monoclinic hafnia (P2$_1$/c, monoclinic), complex of Zr incorporated on the Hf sublattice and Al incorporated on the Hf sublattice, charge 0, spin 1/2, about C1 symmetry, nucleus: O with 3 Hf at 2.02 to 2.16 Å, 2.93 Å from the atom with the most spin by r2SCAN on HSE06 geometries (remark: a lower, rearranged state exists; in a test radical the isotropic part was over 25% off the all-electron value) -> isotropic ¹⁷O hyperfine coupling a -5.43 MHz, axial ¹⁷O hyperfine coupling b (A∥ = a + 2b) -5.53 MHz